{"compound": "Mo3Zr2B14", "space_group": "P-6m2, hexagonal", "method": "r2SCAN meta-GGA", "average volume per atom [A^3/atom]": 9}
{"compound": "W2Mg3Cl12", "space_group": "P-31m, trigonal", "method": "r2SCAN+U", "theoretical minimum direct energy gap [eV]": 4.31}
{"compound": "Tc3Sc2Si", "space_group": "P63/mmc, hexagonal", "method": "r2SCAN meta-GGA", "mass density [g/cc]": 6.98, "signed distance to the hull of all other phases (positive above) [meV atom⁻¹]": 24, "cohesive energy (E_coh) [eV atom⁻¹]": 5.77, "total density of states (TDOS) at EF [per eV per atom]": 0.60}
{"compound": "CuPbF4", "space_group": "P4/mbm, tetragonal", "method": "r2SCAN+rVV10", "net magnetic moment μ [μB/atom]": 0.0}